First-principles data

DFT-HSE06 predicts that a Mg3SSeTe(100) slab [Imm2] (6.4 Å film) has an ionization potential of 5.99 eV.
DFT-PBE predicts that a sheet of HfTiSi2Te8 has a mean distance to the nearest neighbour of 2.689 Å, a height between the outermost atoms of 7.233 Å, a lattice constant a of 3.939 Å, a lattice constant b of 10.83 Å and a mean distance from Si to its 4 nearest neighbours of 2.660 Å.
DFT-PBE gives Sn substituting for Ga (Sn_Ga) in Al2GaInN4 [P-42m] (under +1% of biaxial strain in the (001) plane, 1 in 4) (remark: doubtful: it includes the strain energy of another functional's geometry) a substitution energy of 2.37 eV.
DFT-PBE predicts that Zr4CN3 [R-3m] has a density of states within about 0.2 eV of the Fermi level of 0.316 states/eV per atom.
DFT-PBEsol gives a neutral N vacancy (next to 1 Ge and 2 Si) in Ge3Si3N8 [P31c] (28-atom cell) a calculated widest gap near the Fermi level of 1.408 eV and a calculated gap between filled and empty levels of 0.000 eV.
HSE06@PBE gives Ga2InAl3N6 [P1] a calculated band gap of 3.44 eV.
HSE06@PBE gives Ag2AlGaSe4 [I-4] a calculated widest gap near the Fermi level of 1.690 eV and a calculated gap between filled and empty levels of 1.690 eV.
DFT (LDA) predicts that a L10 CuNi(110) slab [P4/mmm] (10.6 Å film) (remark: doubtful) has a density of states within about 0.2 eV of the Fermi level of 1.440 states/eV per atom.
DFT-PBEsol gives an Al2GaAs3(11-20) slab [P3m1] (4.0 Å film) a surface energy of 0.63 J/m².
DFT-PBE predicts that TiGaSb [Fdd2] has a density of states within about 0.2 eV of the Fermi level of 0.400 states/eV per atom.
PBE+D3 gives Zn substituting for Ga (Zn_Ga) in GaInAsSb [Pmm2] (1 in 8) a calculated gap between filled and empty levels of 0.000 eV.
WC predicts that K4I3Cl [Im-3m] has a hole mass (harmonic mean over directions) of 0.743 m_e.
DFT-PBE predicts that a θ-tantalum(III) nitride(11-20) slab (8.8 Å film) (remark: doubtful: it includes the strain energy of another functional's geometry) has a surface energy of 3.29 J/m².
DFT-PBEsol gives the (110) surface of TiCuAl2 [P4/mmm] (4.0 Å film) a density of states within about 0.2 eV of the Fermi level of 0.974 states/eV per atom.
PW91 predicts that α-PbO2-type tin(IV) oxide [Pbcn] (remark: doubtful: it includes the strain energy of another functional's geometry) has an energy of formation of -1.65 eV per atom. When SnO2 (cassiterite, P42/mnm) is measured, the formation enthalpy is -581 kJ/mol (298 K).
RPBE gives Pb3HgNa4Li8 [Pm-3m] (remark: doubtful: it includes the strain energy of another functional's geometry) an energy of mixing from Li2NaPb and Li2NaHg in the Fm-3m structure of 2.255 meV/atom.
PBE+D3 gives a sheet of CaCdI4 [P2/m] (1 layer) an ionization potential of 6.39 eV.
HSE06@PBE predicts that a CuPt-ordered AlGaAs2(11-20) slab [R3m] (4.1 Å film) has a calculated band gap of 2.42 eV.
DFT (LDA) gives a GeSiCSn(11-20) slab [P3m1] (3.7 Å film) a calculated band gap of 0.70 eV.
PET-OMat-S (machine-learned potential) predicts that N substituting for C (N_C) (site 1 of 2) in 4H-carborundum (under -1.6% of biaxial strain in the (0001) plane, 1 in 16) has a substitution energy of -1.23 eV.
DFT (LDA) gives an Al3AuCo(11-20) slab [P3m1] (6.1 Å film) a work function of 4.84 eV.
DFT-PBEsol predicts that a SnSi5(010) slab [Imm2] (17.8 Å film, hydrogen-capped) has an ionization potential of 4.25 eV.
DFT-PBEsol predicts that a loellingite iron diarsenide(100) slab (7.9 Å film) (remark: doubtful) has a work function of 4.76 eV.
r2SCAN+SOC predicts that a neutral C interstitial in HfTa2Mo2C5 [C2/m] (30-atom cell, from the pure elements) (remark: doubtful: it includes the strain energy of another functional's geometry) has a defect formation energy of 4.39 eV.
WC predicts that the (10-10) surface of wurtzite CdSe [P63mc] (11.2 Å film) has an ionization potential of 5.74 eV. As measured, CdSe (P63mc) has an ionisation energy of 6.65 eV.
PET-OMat-S (machine-learned potential) gives Li2Cs2BrCl3 [P-4m2] (remark: doubtful: the cell and its end members may not have kept one structure) an energy of mixing from CsLiBr2 and CsLiCl2 in the P4/nmm structure of 8.032 meV/atom.
DFT-PBE predicts that a (100)-oriented surface of TiSe (titanium(II) selenide) [Pnma] (6.4 Å film) (remark: doubtful: it includes the strain energy of another functional's geometry) has a surface energy of 1.14 J/m².
BLYP gives a neutral Ti-site vacancy (V_Ti) in TiHfN2 [P4/mmm] (32-atom cell) a density of states within about 0.4 eV of the Fermi level of 0.395 states/eV per atom.
DFT (LDA) predicts that the (100) surface of orthorhombic MgSiN2 [Pna21] (10.6 Å film) has an electron affinity of 2.94 eV.
DFT-r2SCAN predicts that Ag substituting for Mg (Ag_Mg) in MgCr2O4 (magnesium chromite) [I41/amd] (1 in 4) (remark: doubtful) has a net spin moment of the cell of 0.000 μB and a largest spin moment on one atom of 2.809 μB.
DFT-PBEsol gives neutral antisite P on the Hg sublattice (P_Hg) in HgP4 [P21/c] (40-atom cell, P-rich) a defect formation energy of 1.63 eV.
DFT-r2SCAN gives a sheet of BiSb3Se4Te2 [Pm] (2 layers) a hole mass (harmonic mean over directions) of 1.424 m_e.